We ran PBEsol on Ta_3 on single-layer MoTe2 (not reacted with the substrate) (remark: the same calculation in r2SCAN+rVV10 missed its lab check; rests on an intact structure that is metastable against reacting with the surface) and found that its energy of the heaped or upright form relative to the flat-lying form is 1.02 eV.
When Al_6 on β-Si3N4(10-10) (4.5 NH2 nm⁻² and 4.5 NH nm⁻²) (not reacted with the substrate) is calculated with r2SCAN+rVV10 (remark: this method missed its lab check; the flat form isn't level), the energy of the heaped or upright form relative to the flat-lying form is -0.87 eV.
We ran PBEsol on Mg_3 on NH-terminated TiN(111), NH filling every site of the next N layer (not reacted with the substrate) (remark: the same calculation in r2SCAN+rVV10 missed its lab check; an idealized termination) and found that its energy of the heaped or upright form relative to the flat-lying form is 0.85 eV.
We ran rev-vdW-DF2 on a 3-atom Pd cluster on bare Si(100), with buckled dimers (p(2×2)) (unreacted with the surface) (remark: the same calculation in r2SCAN+rVV10 missed its lab check; may include a change of the surface itself; an atom lies within the surface; rests on an intact structure that is metastable against reacting with the surface; the flat form isn't level) and found that its energy of the heaped or upright form relative to the flat-lying form is 0.69 eV.
When a cluster of 6 aluminum atoms on hydroxylated monoclinic HfO2(-111) with 2.3 terminal OH per nm² and 2.3 bridging OH per nm² (not reacted with the substrate) is calculated with rev-vdW-DF2 (remark: the same calculation in r2SCAN+rVV10 missed its lab check; rests on an intact structure that is metastable against reacting with the surface; the flat form isn't level), the energy of the heaped or upright form relative to the flat-lying form is -0.48 eV.
We ran PBEsol on Mg_4 on clean GaAs(110) (not reacted with the substrate) (remark: the same calculation in r2SCAN+rVV10 missed its lab check; a larger cell may hold a lower, longer shape; the heaped form may be barely stable, or a saddle; the flat form isn't level) and found that its energy of the heaped or upright form relative to the flat-lying form is 1.35 eV.